DFT results

[PW6B95-D3(BJ)//ωB97X-D3(BJ)] gas-phase abstraction Ru(dmpd)2 + H → Ru(CH3C(CH2)CHC(CH2)CH2)(dmpd) + H2, dmpd: 2,4-dimethylpentadienyl (remark: the same calculation in ωB97M-V missed its lab check on activation energies): enthalpic barrier at 298 K from infinitely separated reactants along the doublet reaction path = 23.0 kJ/mol
[r2SCAN-D4//PBE0-D3(BJ)] gas-phase reaction ReO3Me + HF → ReO3F + CH4 (remark: not checked against measurements; the barrier from the reactants' complex may be much higher): ΔH‡ (298 K), one step, relative to separated reactants = 104.9 kJ/mol
[PBE0-D3(BJ)//ωB97X-D3(BJ)] gas-phase oxidative addition WCp2 + H2O → WHCp2(OH) (remark: the same calculation in ωB97M-V missed its lab check on activation energies; strong spin-orbit coupling is left out): activation enthalpy at 298 K relative to the separated reactants on the singlet surface = 19.8 kJ/mol
[r2SCAN-D4//ωB97X-D3(BJ)] gas-phase insertion NbH3Cp2 + SiH2 → NbH2(SiH3)Cp2 (remark: the same calculation in ωB97M-V missed its lab check on activation energies): activation enthalpy at 298 K relative to the separated reactants on the singlet surface = -123.7 kJ/mol
[PW6B95-D3(BJ)//ωB97X-D3(BJ)] the gas-phase oxidative addition CuCl + HCl → CuHCl2 (remark: the same calculation in ωB97M-V missed its lab check on activation energies): enthalpy of activation at 298 K (triplet pathway, from separated reactants) = 230.8 kJ/mol
[ωB97M-V//PBE0-D3(BJ)] gas-phase reaction RhF3 + H2 → RhHF2 + HF (remark: not checked against measurements; unsure, as CCSD(T) disagrees; oxidative addition wasn't searched): ΔH‡ (298 K), one step, relative to separated reactants = 26.5 kJ/mol, one-step Gibbs free energy barrier at 298 K and 1 bar relative to the separated reactants = 62 kJ/mol, one-step Gibbs free energy barrier at 500 K and 1 bar relative to the separated reactants = 87 kJ/mol, one-step Gibbs free energy barrier at 700 K and 1 bar relative to the separated reactants = 112 kJ/mol
[ωB97M-V//ωB97X-D3(BJ)] the gas-phase reaction Mo(CO)5 + Si(NH2)4 → MoH(NHSi(NH2)3)(CO)5, second reactant: a molecular model of an amino group; surface modeled: silicon nitride (remark: not checked against measurements): activation enthalpy at 298 K relative to the separated reactants on the singlet surface = 89.9 kJ/mol
[r2SCAN+rVV10//PBE0-D3(BJ)] gas-phase reaction AlH(CH3)2 → Al(CH3) + CH4 (remark: the same calculation in ωB97M-V missed its lab check on main-group barriers): ΔH‡_298 (single step) = 287.6 kJ/mol
[optB88-vdW//PBE0-D3(BJ)] gas-phase reaction Al(CH3CH(CH2)CH3)2Br → Al(CH3CH(CH2)CH3)(CH3)Br + CH3CHCH2 (remark: the same calculation in ωB97M-V missed its lab check on main-group barriers): ΔH‡_298 (single step) = 128.7 kJ/mol
[ωB97M(2)//PBE0-D3(BJ)] gas-phase reaction SnMe3(NHEt) → SnMe3(NH2) + C2H4 (remark: not checked against measurements): ΔH^‡(298 K), single step = 258.7 kJ/mol
[PBE0-D3(BJ)] the gas-phase reaction Ti(C5Me5)(OMe)3 + HF → TiF(OMe)3 + C5Me5H (remark: not checked against measurements; the barrier from the reactants' complex may be much higher): ΔH‡ (298 K), one step, relative to separated reactants = 68.7 kJ/mol, activation entropy at 298 K and 1 bar for a single step, relative to separated reactants = -143 J/(mol K)
[ωB97M-V//PBE0-D3(BJ)] the gas-phase reaction Sr(dmap)2 + H2O → Sr(OH)(dmap) + Hdmap, dmap: 1-dimethylamino-2-propoxo (remark: not checked against measurements; the saddle lies below the separated products; the reactants first form a complex; the barrier from the reactants' complex may be much higher): ΔH‡ (298 K), one step, relative to separated reactants = -93.1 kJ/mol, one-step Gibbs free energy barrier at 298 K and 1 bar relative to the separated reactants = -52 kJ/mol, one-step Gibbs free energy barrier at 500 K and 1 bar relative to the separated reactants = -23 kJ/mol, one-step Gibbs free energy barrier at 700 K and 1 bar relative to the separated reactants = 6 kJ/mol